Computed values

When Pt_Si in Si (charge +1, spin 1/2, about C3v symmetry, nucleus: Si with 3 Si at 2.35 to 2.38 Å and 1 Pt at 2.36 Å, 3.93 Å from the atom with the most spin, mean of 3 alike) is calculated with DD-PBE0 on HSE06 geometries, the net spin on the atom (in its Voronoi cell) is 0.046 electrons.